Computed values

Compound & Case & Method & Remark & Solute binding energy relative to a substitutional site in bulk Cu, negative if bound [eV] \\
\hline
fcc Cu Σ3(111)[1-10] symmetrical tilt grain boundary with In solute & replacing copper 2.1 Å from the grain-boundary plane, one solute atom for every 0.66 nm² & r²SCAN & this method missed its lab check & 0.03 \\